Computed values

formula  symmetry  system  functional  max. displacement of host atoms [Å]
triclinic Ga7NP2As4  P1, triclinic  neutral point defect V_Ga (site 3 of 7), 28-atom simulation cell  r2SCAN  0.630